Computed values

At the HSE06 on r2SCAN geometries level, 4H-SiC (P63mc) with Cd on 2.78% of the Si sites (1.3×10²¹ cm⁻³) (periodic array of neutral dopants, site beside 4 C (hexagonal), at the undoped r2SCAN lattice, site symmetry 3m, no spin-orbit coupling) (remark: not checked against measurements; another form is close in energy, and other methods may prefer it; the valence band edge is ill-defined) shows a doping-induced valence-band-edge shift ΔEv for the lowest split component (majority spin) of -0.247 eV, a spectral weight (SW) of the lowest-energy majority-spin level arising from VBM splitting of 55 %, a dopant-induced shift ΔE of the second-lowest sublevel of the majority-spin valence-band edge of 0.311 eV and a 2nd-lowest Ev sublevel spectral weight (majority spin) of 39 %.